Relaxed structures from a DFT study of Si3H8 adsorbed on Ni-terminated δ-Ni2Si(100) (axes b < a < c) precovered with 2.9 CH2CHCH2 per nm²

They can include metastable forms and reference structures, such as a clean host or a free molecule. Learned potentials proposed many of the starting structures, and made any amorphous part.

A slab (C9H23Ni48Si27), relaxed in rev-vdW-DF2 with the first 32 atoms held:
107
Lattice="10.2355 0 0 -0.551 10.2207 0 0 0 25" pbc="T T F"
Ni 0.311 1.679 6
Ni 7.85 4.234 6
Ni 5.154 6.789 6
Ni 2.457 9.344 6
Ni 4.737 0.949 6.646
Ni 2.041 3.504 6.646
Ni 9.58 6.059 6.646
Ni 6.883 8.614 6.646
Si 9.008 0.055 6.872
Si 6.311 2.61 6.872
Si 3.615 5.165 6.872
Si 0.918 7.72 6.872
Si 2.542 1.332 7.232
Si -0.155 3.887 7.232
Si 7.384 6.443 7.232
Si 4.687 8.998 7.232
Ni 8.507 2.226 7.459
Ni 5.81 4.782 7.459
Ni 3.114 7.337 7.459
Ni 0.417 9.892 7.459
Ni 6.777 0.401 8.104
Ni 4.081 2.956 8.104
Ni 1.384 5.511 8.104
Ni 8.923 8.067 8.104
Ni 0.762 2.154 8.508
Ni 8.3 4.709 8.508
Ni 5.604 7.264 8.508
Ni 2.907 9.819 8.508
Ni 9.268 0.329 9.154
Ni 6.571 2.884 9.154
Ni 3.874 5.439 9.154
Ni 1.178 7.994 9.154
Si 4.978 1.213 9.282
Si 2.297 3.76 9.296
Si 9.84 6.339 9.323
Si 7.144 8.895 9.315
Si 8.754 2.49 9.724
Si 6.065 5.061 9.749
Si 3.367 7.588 9.737
Si 0.645 10.136 9.806
Ni 0.098 4.154 9.894
Ni 7.633 6.718 9.905
Ni 4.938 9.256 9.912
Ni 2.761 1.565 9.966
Ni 4.524 3.447 10.524
Ni 7.263 0.863 10.607
Ni 1.837 5.972 10.597
Ni 9.329 8.52 10.625
Ni 7.874 4.235 11.015
Ni 0.251 1.73 11.061
Ni 5.141 6.79 11.097
Ni 2.498 9.279 11.069
Ni 4.697 0.913 11.504
Ni 2.037 3.472 11.534
Ni 9.558 6.04 11.563
Ni 6.854 8.624 11.553
Si 6.28 2.578 11.842
Si 3.612 5.107 11.99
Si 0.876 7.65 12.029
Si 8.916 0.028 12.152
Si -0.149 3.862 12.188
Si 7.379 6.458 12.197
Si 4.643 8.978 12.222
Ni 0.36 9.848 12.247
Si 2.561 1.381 12.341
Ni 5.857 4.791 12.494
Ni 8.476 2.251 12.577
Ni 3.071 7.253 12.551
Ni 4.162 2.987 12.871
Ni 6.68 0.407 13.036
Ni 1.352 5.429 12.985
Ni 8.852 8.045 13.133
H 6.418 4.952 13.95
C 1.973 0.618 14.027
H 8.6 2.944 14.007
H 0.767 9.913 13.956
H 2.908 0.197 14.427
H 4.062 2.672 14.392
Si 5.559 3.597 14.53
Si 7.285 1.992 14.556
C 2.753 6.824 14.579
H 6.623 7.069 14.641
C 7.715 7.097 14.615
H 0.337 1.924 14.69
C 2.209 5.507 14.838
H 3.815 6.927 14.84
H 3.742 9.385 14.822
C 0.851 5.145 14.935
H 8.195 6.146 14.867
H 2.155 7.685 14.895
C 1.323 1.544 14.984
H 2.933 4.696 14.959
Si 5.085 10.029 14.987
H 0.067 5.871 15.138
C 8.319 8.316 15.059
H 0.62 4.124 15.233
C 9.692 8.474 15.161
H 7.685 9.189 15.21
H 0.129 7.627 15.267
H -0.159 9.434 15.503
H 5.144 4.264 15.812
H 5.812 9.026 15.833
H 7.91 1.628 15.877
H 5.307 0.921 15.963
C 1.861 1.907 16.157
H 2.838 1.534 16.476
H 1.342 2.582 16.839

A slab (C9H23Ni48Si27), relaxed in rev-vdW-DF2 with the first 32 atoms held:
107
Lattice="10.2355 0 0 -0.551 10.2207 0 0 0 25" pbc="T T F"
Ni 0.311 1.679 6
Ni 7.85 4.234 6
Ni 5.154 6.789 6
Ni 2.457 9.344 6
Ni 4.737 0.949 6.646
Ni 2.041 3.504 6.646
Ni 9.58 6.059 6.646
Ni 6.883 8.614 6.646
Si 9.008 0.055 6.872
Si 6.311 2.61 6.872
Si 3.615 5.165 6.872
Si 0.918 7.72 6.872
Si 2.542 1.332 7.232
Si -0.155 3.887 7.232
Si 7.384 6.443 7.232
Si 4.687 8.998 7.232
Ni 8.507 2.226 7.459
Ni 5.81 4.782 7.459
Ni 3.114 7.337 7.459
Ni 0.417 9.892 7.459
Ni 6.777 0.401 8.104
Ni 4.081 2.956 8.104
Ni 1.384 5.511 8.104
Ni 8.923 8.067 8.104
Ni 0.762 2.154 8.508
Ni 8.3 4.709 8.508
Ni 5.604 7.264 8.508
Ni 2.907 9.819 8.508
Ni 9.268 0.329 9.154
Ni 6.571 2.884 9.154
Ni 3.874 5.439 9.154
Ni 1.178 7.994 9.154
Si 4.978 1.212 9.279
Si 2.296 3.758 9.295
Si 9.839 6.338 9.321
Si 7.145 8.896 9.32
Si 8.755 2.487 9.721
Si 3.364 7.59 9.738
Si 6.064 5.061 9.753
Si 0.64 10.135 9.81
Ni 0.096 4.149 9.893
Ni 7.632 6.719 9.903
Ni 4.94 9.258 9.912
Ni 2.761 1.561 9.966
Ni 4.523 3.441 10.514
Ni 7.269 0.863 10.614
Ni 1.828 5.968 10.588
Ni 9.325 8.518 10.626
Ni 7.874 4.227 11.017
Ni 0.241 1.722 11.075
Ni 5.139 6.804 11.091
Ni 2.49 9.283 11.07
Ni 4.699 0.914 11.501
Ni 2.031 3.454 11.53
Ni 9.559 6.029 11.56
Ni 6.858 8.626 11.56
Si 6.28 2.579 11.844
Si 3.604 5.108 11.96
Si 0.87 7.648 12.025
Si 8.911 0.027 12.175
Si -0.152 3.852 12.19
Si 7.38 6.454 12.191
Si 4.641 8.981 12.223
Ni 0.35 9.844 12.259
Si 2.562 1.36 12.355
Ni 5.845 4.797 12.47
Ni 3.063 7.249 12.536
Ni 8.473 2.254 12.601
Ni 4.148 2.993 12.854
Ni 6.673 0.416 13.046
Ni 1.361 5.414 12.975
Ni 8.861 8.019 13.132
H 6.388 5.001 13.925
H 8.595 2.93 14.046
H 0.775 9.909 14.003
C 2.077 0.528 14.053
H 3.022 0.01 14.285
H 4.076 2.686 14.374
Si 5.539 3.639 14.508
Si 7.242 2.03 14.557
C 2.66 6.752 14.573
H 6.54 7.221 14.601
C 7.631 7.153 14.597
C 2.173 5.415 14.829
H 3.723 6.887 14.811
H 2.94 4.643 14.93
C 0.837 4.966 14.889
H 8.022 6.165 14.864
H 2.041 7.596 14.887
H 3.897 9.158 14.867
Si 5.108 10.036 15.015
H 0.672 3.915 15.126
H -0.007 5.617 15.113
C 8.355 8.301 15.055
C 1.67 1.425 15.16
H 0.024 7.312 15.24
C 9.739 8.259 15.153
H 7.823 9.237 15.23
H 9.859 0.885 15.299
H 0.044 9.13 15.519
H 2.468 2.055 15.571
C 0.445 1.486 15.693
H 5.111 4.31 15.784
H 5.102 0.943 15.857
H 7.774 1.672 15.917
H 5.955 9.254 15.975
H 0.212 2.14 16.534

A slab (C9H23Ni48Si27), relaxed in rev-vdW-DF2 with the first 32 atoms held:
107
Lattice="10.2355 0 0 -0.551 10.2207 0 0 0 25" pbc="T T F"
Ni 0.311 1.679 6
Ni 7.85 4.234 6
Ni 5.154 6.789 6
Ni 2.457 9.344 6
Ni 4.737 0.949 6.646
Ni 2.041 3.504 6.646
Ni 9.58 6.059 6.646
Ni 6.883 8.614 6.646
Si 9.008 0.055 6.872
Si 6.311 2.61 6.872
Si 3.615 5.165 6.872
Si 0.918 7.72 6.872
Si 2.542 1.332 7.232
Si -0.155 3.887 7.232
Si 7.384 6.443 7.232
Si 4.687 8.998 7.232
Ni 8.507 2.226 7.459
Ni 5.81 4.782 7.459
Ni 3.114 7.337 7.459
Ni 0.417 9.892 7.459
Ni 6.777 0.401 8.104
Ni 4.081 2.956 8.104
Ni 1.384 5.511 8.104
Ni 8.923 8.067 8.104
Ni 0.762 2.154 8.508
Ni 8.3 4.709 8.508
Ni 5.604 7.264 8.508
Ni 2.907 9.819 8.508
Ni 9.268 0.329 9.154
Ni 6.571 2.884 9.154
Ni 3.874 5.439 9.154
Ni 1.178 7.994 9.154
Si 4.977 1.213 9.283
Si 2.297 3.759 9.296
Si 9.839 6.339 9.323
Si 7.144 8.895 9.315
Si 8.753 2.489 9.723
Si 6.064 5.06 9.75
Si 3.366 7.587 9.738
Si 0.644 10.135 9.806
Ni 0.097 4.154 9.892
Ni 7.632 6.718 9.905
Ni 4.938 9.256 9.911
Ni 2.76 1.565 9.966
Ni 4.523 3.446 10.524
Ni 7.263 0.863 10.607
Ni 1.835 5.97 10.596
Ni 9.328 8.52 10.625
Ni 7.873 4.232 11.016
Ni 0.248 1.728 11.062
Ni 5.14 6.79 11.098
Ni 2.497 9.277 11.07
Ni 4.695 0.911 11.505
Ni 2.035 3.469 11.534
Ni 9.556 6.039 11.563
Ni 6.854 8.624 11.552
Si 6.279 2.577 11.843
Si 3.61 5.105 11.987
Si 0.874 7.648 12.027
Si 8.914 0.027 12.155
Si -0.152 3.859 12.185
Si 7.377 6.457 12.197
Si 4.641 8.975 12.222
Ni 0.36 9.846 12.247
Si 2.559 1.378 12.343
Ni 5.855 4.79 12.492
Ni 3.067 7.248 12.549
Ni 8.474 2.25 12.582
Ni 4.158 2.986 12.87
Ni 6.676 0.406 13.037
Ni 1.349 5.426 12.985
Ni 8.85 8.043 13.133
H 6.413 4.956 13.949
C 1.976 0.609 14.029
H 8.595 2.938 14.017
H 0.773 9.902 13.956
H 2.912 0.19 14.427
H 4.056 2.673 14.39
Si 5.553 3.6 14.529
Si 7.276 1.994 14.558
C 2.719 6.79 14.579
H 6.599 7.104 14.628
C 7.692 7.115 14.611
H 0.332 1.9 14.698
C 2.175 5.474 14.844
H 3.782 6.892 14.833
H 3.753 9.341 14.819
C 0.815 5.115 14.924
H 8.154 6.158 14.874
H 2.123 7.653 14.89
C 1.322 1.53 14.988
H 2.897 4.662 14.972
Si 5.078 10.026 14.986
H 0.028 5.841 15.117
C 8.314 8.326 15.055
H 0.578 4.093 15.216
C 9.69 8.453 15.166
H 7.696 9.211 15.201
H 0.105 7.591 15.277
H -0.141 9.405 15.508
H 5.133 4.269 15.809
H 5.261 0.924 15.939
H 7.891 1.625 15.883
H 5.824 9.056 15.856
C 1.863 1.901 16.157
H 2.845 1.537 16.472
H 1.342 2.575 16.839

A slab (C9H23Ni48Si27), relaxed in rev-vdW-DF2 with the first 32 atoms held:
107
Lattice="10.2355 0 0 -0.551 10.2207 0 0 0 25" pbc="T T F"
Ni 0.311 1.679 6
Ni 7.85 4.234 6
Ni 5.154 6.789 6
Ni 2.457 9.344 6
Ni 4.737 0.949 6.646
Ni 2.041 3.504 6.646
Ni 9.58 6.059 6.646
Ni 6.883 8.614 6.646
Si 9.008 0.055 6.872
Si 6.311 2.61 6.872
Si 3.615 5.165 6.872
Si 0.918 7.72 6.872
Si 2.542 1.332 7.232
Si -0.155 3.887 7.232
Si 7.384 6.443 7.232
Si 4.687 8.998 7.232
Ni 8.507 2.226 7.459
Ni 5.81 4.782 7.459
Ni 3.114 7.337 7.459
Ni 0.417 9.892 7.459
Ni 6.777 0.401 8.104
Ni 4.081 2.956 8.104
Ni 1.384 5.511 8.104
Ni 8.923 8.067 8.104
Ni 0.762 2.154 8.508
Ni 8.3 4.709 8.508
Ni 5.604 7.264 8.508
Ni 2.907 9.819 8.508
Ni 9.268 0.329 9.154
Ni 6.571 2.884 9.154
Ni 3.874 5.439 9.154
Ni 1.178 7.994 9.154
Si 4.979 1.214 9.283
Si 2.296 3.757 9.316
Si 9.847 6.333 9.314
Si 7.145 8.902 9.328
Si 8.761 2.48 9.735
Si 6.063 5.059 9.748
Si 3.361 7.595 9.736
Si 0.634 10.133 9.814
Ni 0.096 4.147 9.917
Ni 7.64 6.722 9.866
Ni 4.935 9.258 9.914
Ni 2.762 1.56 9.975
Ni 4.519 3.451 10.521
Ni 7.274 0.854 10.618
Ni 1.838 5.98 10.592
Ni 9.316 8.531 10.646
Ni 7.859 4.229 11.012
Ni 0.261 1.7 11.09
Ni 5.141 6.795 11.055
Ni 2.478 9.304 11.053
Ni 4.711 0.916 11.505
Ni 9.552 6.028 11.543
Ni 2.028 3.444 11.559
Ni 6.838 8.613 11.568
Si 6.278 2.58 11.842
Si 3.591 5.11 11.977
Si 0.875 7.646 12.016
Si 7.344 6.423 12.114
Si -0.128 3.859 12.22
Si 4.663 9.007 12.24
Si 8.354 10.204 12.225
Ni 0.347 9.825 12.319
Si 2.571 1.316 12.373
Ni 5.824 4.792 12.479
Ni 3.102 7.292 12.497
Ni 8.485 2.255 12.566
Ni 4.136 2.979 12.858
Ni 1.4 5.451 12.974
Ni 6.711 0.431 13.06
Ni 8.85 7.895 13.134
H 8.575 3.042 13.942
H 6.142 5.179 13.956
C 2.175 0.412 14.086
H 0.829 9.83 14.073
H 2.564 10.08 14.229
H 4.075 2.678 14.383
Si 7.269 2.097 14.53
Si 5.503 3.653 14.516
C 3.086 6.966 14.508
H 7.947 5.558 14.576
C 8.64 6.397 14.63
H 4.005 6.397 14.697
H 9.675 6.114 14.782
C 1.842 6.308 14.837
C 1.611 4.928 14.939
H 3.142 7.993 14.88
H 10.026 1.472 15.044
H 2.44 4.221 14.968
C 8.173 7.668 15.026
H 1.029 6.986 15.111
H 7.095 7.82 15.122
H 5.155 8.401 15.055
C 9.05 8.762 15.078
Si 5.471 9.866 15.093
C 1.892 1.323 15.226
H -0.134 8.608 15.33
H 8.655 9.75 15.31
H 0.684 4.571 15.391
H 4.775 0.287 15.639
C 0.684 1.752 15.601
H 2.775 1.643 15.789
H 5.08 4.279 15.815
H 7.907 1.868 15.869
H 6.443 9.916 16.24
H 0.549 2.404 16.465

A slab (C9H23Ni48Si27), relaxed in rev-vdW-DF2 with the first 32 atoms held:
107
Lattice="10.2355 0 0 -0.551 10.2207 0 0 0 25" pbc="T T F"
Ni 0.311 1.679 6
Ni 7.85 4.234 6
Ni 5.154 6.789 6
Ni 2.457 9.344 6
Ni 4.737 0.949 6.646
Ni 2.041 3.504 6.646
Ni 9.58 6.059 6.646
Ni 6.883 8.614 6.646
Si 9.008 0.055 6.872
Si 6.311 2.61 6.872
Si 3.615 5.165 6.872
Si 0.918 7.72 6.872
Si 2.542 1.332 7.232
Si -0.155 3.887 7.232
Si 7.384 6.443 7.232
Si 4.687 8.998 7.232
Ni 8.507 2.226 7.459
Ni 5.81 4.782 7.459
Ni 3.114 7.337 7.459
Ni 0.417 9.892 7.459
Ni 6.777 0.401 8.104
Ni 4.081 2.956 8.104
Ni 1.384 5.511 8.104
Ni 8.923 8.067 8.104
Ni 0.762 2.154 8.508
Ni 8.3 4.709 8.508
Ni 5.604 7.264 8.508
Ni 2.907 9.819 8.508
Ni 9.268 0.329 9.154
Ni 6.571 2.884 9.154
Ni 3.874 5.439 9.154
Ni 1.178 7.994 9.154
Si 4.977 1.213 9.274
Si 2.299 3.756 9.311
Si 9.84 6.336 9.313
Si 7.145 8.896 9.326
Si 8.756 2.488 9.729
Si 6.063 5.062 9.749
Si 3.364 7.59 9.736
Si 0.64 10.137 9.807
Ni 0.099 4.151 9.899
Ni 7.634 6.716 9.9
Ni 4.938 9.257 9.91
Ni 2.764 1.559 9.974
Ni 4.523 3.448 10.524
Ni 7.263 0.862 10.607
Ni 1.838 5.968 10.589
Ni 9.317 8.525 10.622
Ni 7.866 4.242 11.022
Ni 0.255 1.727 11.07
Ni 5.129 6.796 11.085
Ni 2.49 9.289 11.058
Ni 4.708 0.918 11.494
Ni 9.566 6.043 11.548
Ni 2.038 3.439 11.553
Ni 6.84 8.616 11.571
Si 6.284 2.588 11.844
Si 3.602 5.104 11.977
Si 0.878 7.662 12.007
Si 8.904 0.017 12.163
Si -0.147 3.862 12.19
Si 7.376 6.451 12.185
Si 4.639 8.987 12.225
Ni 0.35 9.858 12.257
Si 2.588 1.336 12.382
Ni 5.841 4.805 12.501
Ni 3.066 7.261 12.538
Ni 8.482 2.251 12.574
Ni 4.162 2.98 12.87
Ni 6.674 0.425 13.035
Ni 1.366 5.426 12.969
Ni 8.86 8.02 13.112
H 8.619 2.952 13.996
H 6.307 5.059 13.971
H 0.766 9.904 14.034
C 2.182 0.407 14.068
H 2.514 9.98 14.148
H 4.077 2.7 14.396
Si 7.28 2.026 14.542
Si 5.556 3.623 14.529
C 2.646 6.886 14.57
H 8.278 5.764 14.712
C 8.079 6.837 14.652
C 2.249 5.518 14.807
H 3.685 7.106 14.846
H 7.04 7.121 14.845
H 3.064 4.793 14.892
C 0.944 4.999 14.905
H 1.946 7.674 14.87
C 8.893 9.112 15.02
H 3.95 9.222 14.97
H 7.885 9.517 15.008
Si 5.237 9.983 15.04
H 0.849 3.941 15.146
C 9.102 7.738 15.081
H 0.089 5.613 15.171
C 2.045 1.245 15.29
H -0.04 1.681 15.291
H -0.145 7.372 15.363
H 9.676 9.786 15.354
H 2.984 1.398 15.833
C 0.923 1.773 15.794
H 5.141 4.258 15.828
H 6.121 9.059 15.83
H 7.896 1.677 15.87
H 5.417 0.849 16.029
H 0.937 2.327 16.734

A slab (C9H23Ni48Si27), relaxed in rev-vdW-DF2 with the first 32 atoms held:
107
Lattice="10.2355 0 0 -0.551 10.2207 0 0 0 25" pbc="T T F"
Ni 0.311 1.679 6
Ni 7.85 4.234 6
Ni 5.154 6.789 6
Ni 2.457 9.344 6
Ni 4.737 0.949 6.646
Ni 2.041 3.504 6.646
Ni 9.58 6.059 6.646
Ni 6.883 8.614 6.646
Si 9.008 0.055 6.872
Si 6.311 2.61 6.872
Si 3.615 5.165 6.872
Si 0.918 7.72 6.872
Si 2.542 1.332 7.232
Si -0.155 3.887 7.232
Si 7.384 6.443 7.232
Si 4.687 8.998 7.232
Ni 8.507 2.226 7.459
Ni 5.81 4.782 7.459
Ni 3.114 7.337 7.459
Ni 0.417 9.892 7.459
Ni 6.777 0.401 8.104
Ni 4.081 2.956 8.104
Ni 1.384 5.511 8.104
Ni 8.923 8.067 8.104
Ni 0.762 2.154 8.508
Ni 8.3 4.709 8.508
Ni 5.604 7.264 8.508
Ni 2.907 9.819 8.508
Ni 9.268 0.329 9.154
Ni 6.571 2.884 9.154
Ni 3.874 5.439 9.154
Ni 1.178 7.994 9.154
Si 4.991 1.209 9.251
Si 2.294 3.771 9.312
Si 9.824 6.338 9.332
Si 7.144 8.879 9.351
Si 3.356 7.585 9.742
Si 8.742 2.471 9.786
Si 6.051 5.035 9.759
Si 0.64 10.131 9.8
Ni 2.765 1.569 9.897
Ni 0.098 4.158 9.906
Ni 4.928 9.241 9.897
Ni 7.614 6.696 9.975
Ni 4.465 3.36 10.504
Ni 7.221 0.796 10.586
Ni 1.833 6.005 10.619
Ni 9.305 8.533 10.586
Ni 0.374 1.771 11.028
Ni 7.941 4.304 11.048
Ni 5.15 6.848 11.053
Ni 2.5 9.293 11.081
Ni 4.704 0.909 11.439
Ni 2.053 3.5 11.548
Ni 9.573 6.083 11.57
Ni 6.871 8.594 11.606
Si 6.309 2.55 11.96
Ni 5.788 4.724 12.094
Si 3.591 5.098 12.05
Si 0.902 7.711 12.06
Si 2.559 1.329 12.224
Ni 8.531 2.217 12.239
Si -0.141 3.923 12.234
Si 4.685 8.988 12.216
Ni 0.395 9.938 12.214
Si 8.346 10.217 12.3
Si 7.342 6.423 12.361
Ni 3.12 7.292 12.551
Ni 4.161 2.856 12.899
Ni 6.641 0.453 12.999
Ni 1.397 5.481 13.003
Ni 9.024 8.094 12.979
C 7.233 6.37 14.333
C 3.191 6.973 14.556
H 6.38 7.003 14.622
H 7.101 5.345 14.709
C 8.553 6.962 14.691
C 5.919 1.67 14.843
C 4.616 2.316 14.773
H 9.37 6.247 14.805
H 4.055 6.325 14.751
C 1.894 6.398 14.849
H 9.9 2.058 14.858
H 6.783 2.338 14.946
H 3.328 7.997 14.924
C 6.155 0.294 14.979
C 1.597 5.027 14.978
C 8.772 8.302 15.005
H 3.795 1.675 15.121
H 2.401 4.294 15.066
H 1.098 7.117 15.067
H 7.927 8.966 15.181
H 4.757 9.85 15.168
H 4.608 3.3 15.267
H 0.645 4.739 15.43
H 9.725 8.614 15.438
H 1.834 9.873 15.36
H 6.552 10.203 15.423
Si 9.673 2.126 16.336
H 8.72 1.041 16.724
H 9.037 3.443 16.66
Si 1.838 9.98 16.856
H 2.401 2.923 17.22
H 3.242 9.822 17.343
H 1.017 8.852 17.397
Si 1.447 1.808 17.503
H 1.181 1.787 18.976

A slab (C9H23Ni48Si27), relaxed in rev-vdW-DF2 with the first 32 atoms held:
107
Lattice="10.2355 0 0 -0.551 10.2207 0 0 0 27.5" pbc="T T F"
Ni 0.311 1.679 6
Ni 7.85 4.234 6
Ni 5.154 6.789 6
Ni 2.457 9.344 6
Ni 4.737 0.949 6.646
Ni 2.041 3.504 6.646
Ni 9.58 6.059 6.646
Ni 6.883 8.614 6.646
Si 9.008 0.055 6.872
Si 6.311 2.61 6.872
Si 3.615 5.165 6.872
Si 0.918 7.72 6.872
Si 2.542 1.332 7.232
Si -0.155 3.887 7.232
Si 7.384 6.443 7.232
Si 4.687 8.998 7.232
Ni 8.507 2.226 7.459
Ni 5.81 4.782 7.459
Ni 3.114 7.337 7.459
Ni 0.417 9.892 7.459
Ni 6.777 0.401 8.104
Ni 4.081 2.956 8.104
Ni 1.384 5.511 8.104
Ni 8.923 8.067 8.104
Ni 0.762 2.154 8.508
Ni 8.3 4.709 8.508
Ni 5.604 7.264 8.508
Ni 2.907 9.819 8.508
Ni 9.268 0.329 9.154
Ni 6.571 2.884 9.154
Ni 3.874 5.439 9.154
Ni 1.178 7.994 9.154
Si 4.987 1.21 9.242
Si 2.299 3.777 9.318
Si 9.836 6.331 9.327
Si 7.136 8.885 9.316
Si 8.751 2.484 9.776
Si 6.044 5.039 9.784
Si 3.348 7.59 9.752
Si 0.656 10.14 9.753
Ni 2.769 1.578 9.889
Ni 0.099 4.15 9.922
Ni 7.627 6.709 9.927
Ni 4.918 9.236 9.909
Ni 7.185 0.839 10.518
Ni 4.491 3.38 10.56
Ni 1.86 5.971 10.621
Ni 9.361 8.56 10.615
Ni 7.915 4.314 11.043
Ni 0.349 1.664 11.059
Ni 5.113 6.828 11.086
Ni 2.403 9.295 11.118
Ni 4.687 0.896 11.429
Ni 2.038 3.455 11.549
Ni 6.84 8.611 11.55
Ni 9.591 6.067 11.563
Si 6.272 2.573 11.979
Si 0.877 7.686 12.044
Si 8.905 0.029 12.064
Si 3.587 5.057 12.093
Si 2.516 1.281 12.193
Ni 8.488 2.233 12.21
Si -0.145 3.883 12.248
Ni 5.812 4.769 12.237
Si 4.63 8.971 12.218
Si 7.378 6.457 12.252
Ni 0.345 9.879 12.549
Ni 3.07 7.276 12.569
Ni 6.645 0.459 12.9
Ni 4.141 2.81 12.963
Ni 1.372 5.45 13.001
Ni 8.864 8.072 13.004
C 2.845 7.165 14.597
C 0.021 9.935 14.565
H 10.163 0.587 14.73
H 3.955 0.727 14.753
C 6.106 0.986 14.758
C 4.742 1.491 14.784
C 2.387 5.808 14.825
H 3.191 5.074 14.914
H 3.884 7.342 14.903
H 2.173 7.981 14.885
C 9.678 8.641 14.871
C 4.343 2.818 14.993
C 1.074 5.322 15.002
C 8.312 8.315 14.96
H 7.558 9.103 15
H 1.037 10.076 14.956
H 6.855 1.708 15.114
H 0.156 7.861 15.141
H 0.239 5.981 15.243
H 6.196 0.014 15.268
H 3.314 2.995 15.322
H 5.088 3.554 15.31
H 0.955 4.29 15.342
H 8.027 7.36 15.407
H 8.674 0.39 17.18
H 1.116 8.246 17.562
H 1.598 1.542 18.453
Si 8.796 0.64 18.647
H 8.195 1.972 18.958
Si 1.168 8.639 19.004
Si 0.819 0.567 19.283
H 7.472 9.81 19.374
H 2.59 8.585 19.457
H 0.376 7.648 19.791
H 0.95 0.976 20.716

A slab (C9H15Ni48Si24), relaxed in rev-vdW-DF2 with the first 32 atoms held:
96
Lattice="10.2355 0 0 -0.551 10.2207 0 0 0 25" pbc="T T F"
Ni 0.311 1.679 6
Ni 7.85 4.234 6
Ni 5.154 6.789 6
Ni 2.457 9.344 6
Ni 4.737 0.949 6.646
Ni 2.041 3.504 6.646
Ni 9.58 6.059 6.646
Ni 6.883 8.614 6.646
Si 9.008 0.055 6.872
Si 6.311 2.61 6.872
Si 3.615 5.165 6.872
Si 0.918 7.72 6.872
Si 2.542 1.332 7.232
Si -0.155 3.887 7.232
Si 7.384 6.443 7.232
Si 4.687 8.998 7.232
Ni 8.507 2.226 7.459
Ni 5.81 4.782 7.459
Ni 3.114 7.337 7.459
Ni 0.417 9.892 7.459
Ni 6.777 0.401 8.104
Ni 4.081 2.956 8.104
Ni 1.384 5.511 8.104
Ni 8.923 8.067 8.104
Ni 0.762 2.154 8.508
Ni 8.3 4.709 8.508
Ni 5.604 7.264 8.508
Ni 2.907 9.819 8.508
Ni 9.268 0.329 9.154
Ni 6.571 2.884 9.154
Ni 3.874 5.439 9.154
Ni 1.178 7.994 9.154
Si 4.985 1.218 9.32
Si 2.306 3.761 9.332
Si 9.841 6.328 9.316
Si 7.128 8.892 9.295
Si 3.351 7.597 9.74
Si 8.759 2.488 9.774
Si 6.043 5.024 9.784
Si 0.642 10.129 9.794
Ni 0.109 4.156 9.921
Ni 7.616 6.689 9.871
Ni 4.917 9.253 9.918
Ni 2.775 1.569 9.956
Ni 7.182 0.881 10.506
Ni 4.529 3.371 10.566
Ni 1.867 5.975 10.619
Ni 9.283 8.483 10.562
Ni 7.942 4.302 11.042
Ni 0.373 1.73 11.072
Ni 5.122 6.85 11.055
Ni 2.481 9.326 11.075
Ni 6.845 8.587 11.513
Ni 4.687 0.948 11.56
Ni 2.068 3.465 11.573
Ni 9.6 6.07 11.557
Si 8.908 0.032 12.043
Si 3.609 5.125 12.024
Si 0.899 7.667 12.022
Ni 8.498 2.241 12.237
Si 6.27 2.554 12.18
Ni 5.855 4.799 12.193
Si 7.405 6.459 12.171
Si 4.65 9.011 12.248
Ni 0.322 9.82 12.188
Si -0.111 3.891 12.251
Si 2.506 1.261 12.355
Ni 3.101 7.314 12.548
Ni 6.751 0.375 12.823
Ni 4.144 3.043 12.954
Ni 1.389 5.489 13.012
Ni 8.852 8.078 13.059
C 2.57 1.195 14.337
H 3.161 0.304 14.602
C 2.974 7.309 14.569
H 1.554 1.12 14.745
C 3.224 2.477 14.718
H 6.857 6.839 14.736
C 7.913 7.116 14.679
C 2.486 5.966 14.806
H 2.304 8.131 14.85
C 4.589 2.653 14.937
H 3.27 5.209 14.91
H 8.609 6.313 14.932
H 4.008 7.479 14.889
C 8.252 8.477 14.921
C 9.585 8.937 14.856
H 5.257 1.79 14.993
H 2.542 3.294 14.956
C 1.152 5.56 15.02
H 7.443 9.213 14.98
H -0.469 10.004 14.989
H 0.181 8.284 15.12
H 0.393 6.307 15.255
H 4.958 3.571 15.401
H 0.96 4.571 15.441
